Calculated properties

Task: estimate the rev-vdW-DF2//r²SCAN+rVV10 result for the reaction [C6H5N]H* + Y(MeCp)3 → [C6H5N]Y(MeCp)2* + MeCpH (Y(MeCp)3 = tris(methylcyclopentadienyl)yttrium) at a full inhibitor layer of aniline (bound by aniline + OH* → C6H6N* + H2O; 4.2 per nm²), less one molecule per cell, on a-HfO2 slab with 6.7 surface OH per nm² (1.19 nm² supercell) (remark: not checked against measurements; one patch of a glass that a learned potential made).
Answer: reaction energy (from the separated reactants to the adsorbed products) 0.63 eV

Task: estimate the rev-vdW-DF2//r²SCAN+rVV10 result for the reaction Mo(CO)6 → Mo(CO)5* + CO* at a full inhibitor layer of ethanol (bound by EtOH → C2H5O* + ½ H2; 6.7 per nm²), less one molecule per cell, on bare TiN(100) (1.78 nm² cell) (remark: not checked against measurements).
Answer: transition-state energy (relative to the separated reactants) 1.22 eV, activation barrier (from the adsorbed state) 1.66 eV and shift of the transition-state energy by the inhibitor (inhibited less uninhibited surface, each at its best site) 1.79 eV

Q: What does r²SCAN+rVV10 give for the reaction O-[C3H9Si]* + GaCl3 → O-GaCl2* + [C3H9Si]Cl at a full inhibitor layer of (dimethylamino)trimethylsilane (bound by SiMe3(NMe2) + H* → SiC3H9* + C2H7N; 2.8 per nm²), less one molecule per cell, on a-SiO2 slab with 4.1 surface OH per nm² (1.45 nm² supercell) (remark: one patch of a glass that a learned potential made; the slab has a lower form)?
A: The Bader charge of the reacting O atom at the transition state is -1.52 e, the Bader charge of the reacting Si atom at the transition state is 2.83 e, the Bader charge of the reacting Ga atom at the transition state is 1.75 e and the Bader charge of the reacting Cl atom at the transition state is -0.62 e.

Q: What does optB88-vdW//r²SCAN+rVV10 give for the reaction [C6H6N]* + HfI4 → I* + [C6H6N]HfI3* at a full inhibitor layer of aniline (bound by aniline → C6H6N* + ½ H2; 2.7 per nm²) on clean W(110) surface (1.48 nm² supercell) (remark: not checked against measurements; the top may be a constrained point on the way into the layer)?
A: The transition-state energy (relative to the separated reactants) is -0.88 eV.